Simulation summary

According to r²SCAN+rVV10, melt-quenched amorphous silicon strontium oxynitride (Si0.85Sr0.15O0.705N0.763) (remark: a learned potential made the glass) has a ρ of 3.04 g cm⁻³.